| Compound | Space group | Case | Theory | Remark | Result |
|---|---|---|---|---|---|
| amorphous phase of In-Ga-Zn-O with 3:2:1 cation stoichiometry | - | In atom (bonded to 6 O at 2.11 to 2.32 Å), defect-free, quenched sample 2 | HSE06 on r²SCAN geometries | such values missed their lab check, which had only other elements; a learned potential made the glass | ¹¹⁵In NQCC (C_Q) 222 MHz |
| Rh(CH₂CHCH₂)₃* → Rh(CH₂CHCH₂)₂* + CH₂CHCH₂* on Rh(111) precovered with 5.1 O atoms/nm² | - | 1.57 nm² cell | harmonic transition-state theory on r²SCAN+rVV10//rev-vdW-DF2 | the same calculation in rev-vdW-DF2 missed its lab check on clean surfaces' barriers; any barrier to entering the layer is left out; only an estimate, as no saddle converged; the slab's lower magnetic state isn't used; may be too fast, as any rise to the separated fragments isn't counted | common logarithm of the reaction probability per surface collision from the gas phase at 300 °C, layer blocking not included 0.0 |
| ferroelectric orthorhombic HfO₂ | - | Au interstitial defect | DD-RSH-CAM | - | dNN(Au–O) at q = +4 1.95 Å; dNN(Au–O) at q = +3 1.94 Å; dNN(Au–O) at q = +2 2.01 Å; dNN(Au–O) at q = +1 2.09 Å; dNN(Au–O) at q = -1 2.41 Å |
| gaseous LuCl2 | - | name: lutetium dichloride | ωB97M-V//ωB97X-D3(BJ) | not checked against measurements | IP_vert 7.07 eV; AIE 6.95 eV; vertical electron affinity (VEA) 1.64 eV; adiabatic electron affinity (AEA) 1.83 eV; negative-ion vertical detachment energy 1.95 eV |
| Ruddlesden-Popper-type Sr₄Ti₃O₁₀ | - | (001) film at +3% biaxial strain, space group Aea2 | r²SCAN+rVV10 | not checked against measurements; the Ruddlesden-Popper cell can't hold tilts that may lower it | elastic strain energy relative to the stress-free state 294.6 meV per formula unit; average in-plane stress (tensile positive) 6.0 GPa |
| CuTe2 | Pa-3 | r2SCAN structure | DFT (r2SCAN) | - | average Fermi velocity 4.49 ×10⁵ m/s |
| gaseous RuCl3Br⁺ | - | doublet, cation of: bromotrichlororuthenium | B2GP-PLYP-D3(BJ)//ωB97X-D3(BJ) | - | quartet–doublet electronic energy gap (EQ − ED) 0.38 eV |
| amorphous In-Ga-Zn oxide (In:Ga:Zn = 1:1:2) | - | O atom (bonded to 1 In and 2 Ga; 3.28 Å from the defect) at an O vacancy (charge +2; the missing O was bonded to 1 In, 1 Ga and 2 Zn; nearest metals Zn at 2.4 Å, In at 2.5 Å, Zn at 2.7 Å, Zn at 2.9 Å and Ga at 3.0 Å) | LAK on r²SCAN geometries | such values missed their lab check; a learned potential made the glass; includes a lasting rearrangement of the glass | NQCC C_Q for ¹⁷O 4.77 MHz |
| C-alloyed polar Pca2₁ HfO₂ with C on 6.25% of cation sites | - | stress-free, one quasi-random Hf30C2O64 cell, single domain, axis 1 the long one and 3 along the polarization as counted from fluorite | r²SCAN+rVV10 | not checked against measurements | piezoelectric coefficient d33 -0.5 pm/V; piezoelectric coefficient d31 -2.7 pm/V; piezoelectric coefficient d32 -1.8 pm/V; piezoelectric coefficient d15 -2.5 pm/V; piezoelectric coefficient d24 6.0 pm/V; effective piezoelectric coefficient d33,f of a clamped film along c -1.87 pm/V |
| gaseous MoF4 | - | - | ωB97M-V//ωB97X-D3(BJ) | the singlet is spin-contaminated, so the true gap may be twice this | relative energy of the singlet (triplet taken as zero) 38.1 kJ mol⁻¹ |
| carbon-bridged OSG (SiCOH) with bridging CH₂:O = 1:3 (model Si₃₂C₁₆O₄₈H₃₂) | - | one HCl molecule, at one cell's lowest site, centred 2.78 Å from the nearest atom of the undisturbed glass, closest contact H to O 1.92 Å | rev-vdW-DF2 on r²SCAN+rVV10 geometries | not checked against measurements; the glass is a bond-switching model | solution energy E_sol (gas-phase reference, negative = bound) -0.50 eV |
| the reaction Ru(C2H4)Cl(CO)3* → RuCl(CO)3* + C2H4* on Ru(0001) | - | - | r²SCAN+rVV10//rev-vdW-DF2 | this method puts whole depositions too far uphill; a ligand is bound by another atom than usual | reaction energy relative to isolated adsorbed species, without coadsorbate interactions -0.62 eV |
| HfZrO4 | Pc | Pt on Hf's site, net spin 1 μB at charge +1 and 0 μB at charge 0 | HISS | such values missed their lab check | vertical emission energy for radiative electron capture at charge state +1 3.88 eV; E_abs for electron photoemission to the conduction band from q = 0 (vertical) 6.17 eV |
| transition state of the gas-phase reaction MoOCl4 + C6H5OH → Mo(OC6H5)(OH)Cl4 | - | singlet path; second reactant: a molecular model of a phenolic hydroxyl; surface modeled: an oxidised carbon mask, or a resist | ωB97X-D3(BJ) | - | absolute frequency of the imaginary mode 1219 cm⁻¹; q_Hirshfeld (first reactant fragment) -0.03 e |
| a shorted capacitor of tetragonal (P4mm) PbTiO3 (001) between TiN(001) electrodes | - | 16 cation planes thick, ending in TiO2 below and PbO above, rock-salt TiN strained to fit the film, abrupt single-domain model | LDA on r²SCAN+rVV10 geometries | not checked against measurements; the electrode is strained by up to 8.1%; sensitive to the k-mesh; carriers spilled into the film in r2SCAN+rVV10, so barriers and fields reflect a pinned band edge, not the interface; such voltages were far off in lab checks, mostly with the wrong sign | built-in potential Vbi (n-type Schottky barrier at the top electrode minus that at the bottom, at D = 0) 0.03 V |
| amorphous SiO2 with 4.1 OH per nm² | - | reaction [C2H3O2]* + Ru(dmpd)2 → dmpd* + [C2H3O2]Ru(dmpd) (Ru(dmpd)2 = bis(2,4-dimethylpentadienyl)ruthenium) at a full inhibitor layer of acetic acid (bound by AcOH + OH* → C2H3O2* + H2O; 3.4 per nm²), 1.45 nm² cell, gas at 10 Pa | transition-state theory on HSE06-D3(BJ)//r²SCAN+rVV10 | not checked against measurements; a higher saddle may lie on the way; from a constrained structure, not a true saddle; one patch of a glass that a learned potential made; the slab has a lower form; with estimated vibrations | log10 k_fwd (k_fwd in s⁻¹, adsorbed reactant) at 250 °C -23.8 |